First-principles data

Cs2LiMnBr6 in P-3m1 | r2SCAN+U+rVV10 | shortest Mn–Br bond length 2.59 Å | shortest Li–Br bond length 2.69 Å | shortest Cs–Br bond length 3.72 Å
CuSO4 in Pban | r2SCAN+rVV10 | shortest S–O bond length 1.48 Å | shortest Cu–O bond length 1.95 Å